Computed values

ICl3 [P-1, triclinic]; HSE06; calculated band gap 2.58 eV
pyrite-type OsTe2; PBE; calculated band gap 0.00 eV
SrLuCuS3 [Cmcm, orthorhombic]; HSE06; calculated band gap 2.23 eV
TaO2Cl [Cmmm, orthorhombic]; r2SCAN+rVV10; calculated band gap 3.00 eV
TlCrCl3 [Imma, orthorhombic]; r2SCAN+rVV10; calculated band gap 0.00 eV
BaHg2Sb2 [Pnma, orthorhombic]; r2SCAN; calculated band gap 0.00 eV
Ta2MoC3 [P-3m1, trigonal]; r2SCAN; calculated band gap 0.00 eV
Na2CuAs [Cmcm, orthorhombic]; HSE06; calculated band gap 1.29 eV